Computed values

orthorhombic-II HfO2, uniaxially strained by -3% along [010], zero transverse strain by HSE06+BSE => refractive index at 589 nm including excitonic effects 2.344 [lab value: unstrained HfO2 (phase not stated): refractive index = 1.95 (infrared)]
zinc-blende GaN by HSE06+BSE => refractive index at 589 nm including excitonic effects 2.551 [lab value: refractive index = 2.5 (zincblende, at 413 nm)]
cubic KTaO3, under +2.4% shear between [001] and [110] by HSE06+BSE => refractive index at 589 nm including excitonic effects 2.349 [lab value: unstrained KTaO3 (cubic perovskite, Pm-3m): refractive index = 2.24 (single crystal, paraelectric phase)]
theta-Al2O3 (C2/m) by HSE06+BSE => refractive index at 589 nm including excitonic effects 1.804 [lab value: Al2O3 (sapphire, R-3c): refractive index = 1.768 (single crystal, at 587.6 nm)]
tetragonal MgGa2SiN4 (I-42m), at 3 gigapascals by G0W0+BSE => refractive index at 589 nm including excitonic effects 2.249
SrGa4O7 (C2/c), +1.5% uniaxial strain along [010] by HSE06+BSE => refractive index at 589 nm including excitonic effects 1.835
rhombohedral Ba3LaY3O9 (R3) by HSE06+BSE => refractive index at 589 nm including excitonic effects 2.073
3C-AlN, uniaxially strained by -1.5% along [111], zero transverse strain by HSE06+BSE => refractive index at 589 nm including excitonic effects 2.256 [lab value: unstrained AlN (wurtzite, P63mc): refractive index = 2.25 (at 400 nm)]